DFT results

formula & system & functional & remark & ΔEB(Sn 3d) relative to Sn_Ga (q = +1) [eV] \\
\hline
monoclinic gallium oxide & lithium–tin defect pair (Li_Ga–Sn_Ga), charge -1, on the Ga site with 6 O at 1.94 to 2.07 Å, atom: Sn with 6 O at 1.97 to 2.15 Å, part of the defect & HSE06 ΔSCF on r2SCAN geometries & such values missed their lab check, which had only other elements & -0.96 \\